DFT results

With r²SCAN, we obtain for Sr2Cu2Al3 (C2/m) a spectral reflectance R(λ) at 450 nm of 52 %, a spectral reflectance R(λ) at 550 nm of 52 %, a spectral reflectance R(λ) at 633 nm of 54 % and a spectral reflectance R(λ) at 650 nm of 55 %. Calculations on TiIrCuZn (F-43m) with r²SCAN yield a mean Ti Bader volume of 9.2 Å³, a mean Ir Bader volume of 21.6 Å³, a mean Cu Bader volume of 12.9 Å³ and a mean Zn Bader volume of 11.4 Å³. Calculations on arsenopyrite-type FeAsTe with r2SCAN+SOC yield a valence-band spin-splitting energy of 0.00 meV, a spin-splitting parameter α of the valence band of 0.00 eV Å, a CB spin splitting of 0.00 meV and a CB spin-splitting coefficient α of 0.00 eV Å. Calculations on TlS2AtO8 (C2/m) with HSE06 yield a theoretical energy band gap of 3.90 eV. With r2SCAN+U, we obtain for CuTcF7 (C2/c) a Vzz(Cu) of -20.0 ×10²¹ V/m², an electric field gradient asymmetry η at the copper nucleus of 0.89, an unsigned quadrupole coupling constant (QCC) of Cu of 106 MHz, a maximum copper nuclear quadrupole resonance (NQR) frequency of 59.7 MHz, a Vzz(Tc) of 10.0 ×10²¹ V/m² and an electric field gradient asymmetry η at the technetium nucleus of 0.84. Calculations on Hf4AlAs (I422) with r²SCAN yield an elastic constant C11 of 228 GPa, an elastic constant C12 of 89.6 GPa, an elastic constant C13 of 78.9 GPa, an elastic constant C33 of 262 GPa, an elastic constant C44 of 105 GPa and an elastic constant C66 of 84.1 GPa. Calculations on Cd2P3I (C2/c) with r2SCAN shifted to the HSE06 gap yield a theoretical absorption threshold measured from the band-gap energy of 0.57 eV, a lowest photon energy with direct absorption coefficient α_dir ≥ 10 μm⁻¹ of 2.60 eV, an α at 589 nm (direct transitions only) of 0.00 per μm and a maximum theoretical PV efficiency for a 0.5-micrometer-thick absorber (direct absorption only) of 11.1 %. Calculations on Na3Tl3VI8 (R-3m) with r2SCAN+U+rVV10 yield a dNN(V–I) of 2.93 Å, a dNN(Na–I) of 3.17 Å and a dNN(Tl–I) of 3.45 Å. With r²SCAN, we obtain for MgNi3B (Pm-3m) an interband ε2 at 3 eV of 11 and an interband ε2 at 5 eV of 4.4. Calculations on Sr2BiScO6 (Fm-3m) with r2SCAN shifted to the HSE06 gap yield a refractive index n (λ → ∞) of 1.98, an electronic contribution to the dielectric constant of 3.93, a n at 589 nm of 2.03, an Abbe number Vd of 30, a lowest photon energy with direct absorption coefficient α_dir ≥ 1 μm⁻¹ of 4.69 eV and a theoretical absorption threshold measured from the band-gap energy of 0.83 eV. Calculations on Sr3Ca3TiS8 (R-3m) with r2SCAN+rVV10 yield a valence-band separation Ev1 − Ev2 of 0.00 eV. Calculations on Y7Rh2Te2 (Imm2) with r²SCAN yield a 5p orbital population per Te atom (occupied states) of 4.5 and a mean energy of the filled tellurium 5p states measured from the Fermi level of -4.03 eV. Calculations on La2PdAu3Zn4 (P-4m2) with r²SCAN yield an elastic constant C11 of 106 GPa, an elastic constant C12 of 79.8 GPa, an elastic constant C13 of 92.0 GPa, an elastic constant C33 of 104 GPa, an elastic constant C44 of 14.6 GPa and an elastic constant C66 of -0.3 GPa. With r2SCAN+U, we obtain for K2TlCeCl6 (P21/c) an average QTAIM charge of K of 0.88 e, an average QTAIM charge of Tl of 0.76 e, an average QTAIM charge of Ce of 2.09 e and an average QTAIM charge of Cl of -0.77 e. With r²SCAN, we obtain for TmRuGe (Pnma) a real part of the dielectric constant at a wavelength of 633 nm of 1.8 and an imaginary permittivity ε″ at 633 nm of 17. With r²SCAN, we obtain for ZrCuGe (Pnma) a mean ε2 over 800–2500 nm (interband only, no Drude term) of 26. Calculations on NaCePu2Se4 (P2/m) with r2SCAN+rVV10 yield a N(EF) of 0.49 per eV per atom. Calculations on Mg14CuBi (P-6m2) with r²SCAN yield a spectral reflectance R(λ) at 450 nm of 85 %, a spectral reflectance R(λ) at 550 nm of 85 %, a spectral reflectance R(λ) at 633 nm of 85 % and a spectral reflectance R(λ) at 650 nm of 84 %. Calculations on MnFeCoGe (F-43m) with r²SCAN yield a volume-normalised absorption cross-section of a small spherical particle in water over 400–700 nm of 16 μm²/μm³ and a volume-normalised absorption cross-section of a small spherical particle in water over 700–1350 nm of 7.8 μm²/μm³. With r²SCAN, we obtain for La2MnFe2 (C2/m) a (ρλ)_max (worst transport axis) of 41.4 ×10⁻¹⁶ Ω m². Calculations on N2TeS2 (C2/m) with r2SCAN+rVV10 yield an average QTAIM charge of N of -0.01 e, an average QTAIM charge of Te of 1.25 e and an average QTAIM charge of S of -0.62 e. Calculations on CrNi3Pt (C2/m) with r²SCAN yield an average QTAIM charge of Cr of 0.87 e, an average QTAIM charge of Ni of 0.02 e and an average QTAIM charge of Pt of -0.91 e. With r2SCAN+rVV10, we obtain for C6H6Cl2N4O2 (P-1) a theoretical energy band gap of 3.91 eV. Calculations on TiMnPd6 (P4/mmm) with r²SCAN yield a heat of formation of -0.53 eV/atom. With r²SCAN, we obtain for Sc3O2F5 (Pnma) a hole effective mass along a of 0.79 mₑ and a mh* (∥ c) of 12 mₑ. Calculations on Ag6Zn3Al (P21/m) with r²SCAN yield a Vzz(Al) of -0.31 ×10²¹ V/m², an electric field gradient asymmetry η at the aluminum nucleus of 0.15, an unsigned quadrupole coupling constant (QCC) of Al of 1.08 MHz and a maximum aluminum nuclear quadrupole resonance (NQR) frequency of 0.323 MHz. Calculations on Co4Ni8Pt (C2/m) with r²SCAN yield a 3d-projected local density of states at the Fermi level per eV per cobalt atom of 0.99, a 3d-projected local density of states at the Fermi level per eV per nickel atom of 0.87 and a 5d-projected local density of states at the Fermi level per eV per platinum atom of 0.53. Calculations on Ra2MgUO6 (Fm-3m) with HSE06 yield a theoretical energy band gap of 3.82 eV. With r²SCAN, we obtain for Mg2Cu2Ga3 (C2/m) an unscreened Drude plasma frequency ħω_p of 6.85 eV, a lowest principal unscreened plasma frequency of 6.54 eV, a lowest plasmon energy of 13.99 eV, a plasmonic quality factor −ε1/ε2 at 633 nm of 0.48, a total solar absorptance of an opaque surface of 28 % and a fraction of daylight transmitted by a 10-nm-thick film of 16 %. Calculations on K3Au5Tl (Imma) with r²SCAN yield a G of 16.8 GPa, an E of 44.6 GPa, a Poisson's ratio (μ) of 0.33, a calculated density of 9.14 g/cm3, a bulk modulus of 42.8 GPa and a universal anisotropy index A^U of 0.65. With r²SCAN, we obtain for BaSrPdO3 (Imm2) a linear pressure coefficient of Eg of 6.1 meV/GPa, a theoretical volume deformation potential of the band gap aV of -0.60 eV, a theoretical rate of change of the minimum vertical gap with the natural logarithm of volume of -1.83 eV and a bulk modulus of 99.2 GPa. Calculations on BaIn2Sn3 (P6/mmm) with r²SCAN yield a real part of the dielectric constant at a wavelength of 633 nm of -21 and an imaginary permittivity ε″ at 633 nm of 19.